An N atom (in C4H12NOSi; bonded to 2 C and Si; accepting an H bond from O) of the adsorbed product of the step O-SiH2(NEt2)* + N2O → O-SiH(NEt2)(OH)* + N2 (earlier: SiH2(NEt2)2 binds at O-H and loses NEt2 as HNEt2) on low-cristobalite SiO2 (101) facet terminated by single silanols at 4.9/nm² (adsorbed at a surface density of 0.61 × 10¹⁴ per cm²) was studied in PBEsol ΔSCF on r2SCAN+rVV10 geometries (remark: its lab check passed, but had no case like this; the product may have lower forms), where its EB(N 1s) (adsorbate-free surface E_vac = 0, calibrated to one experimental line) equals 404.15 eV. A surface N atom (bonded to 2 H and Si, and to W of the adsorbate; level with the adsorbate-free surface's top heavy atom) beside intact adsorbed WF6 on amorphous Si3N4 slab terminated by NH2 (4.3 nm⁻²) and NH (4.3 nm⁻²) (adsorbed at a surface density of 0.86 × 10¹⁴ per cm²) was studied in HSE06 ΔSCF on r2SCAN+rVV10 geometries (remark: its lab check passed, but had no case like this; one small patch, and a learned potential made the glass; the surface is metastable, as it has a lower form; partly dissociated, with a bond stretched by over 18%), where its EB(N 1s) (adsorbate-free surface E_vac = 0, calibrated to one experimental line) equals 403.70 eV and its N 1s relative binding energy (substrate line set to zero) equals 2.63 eV.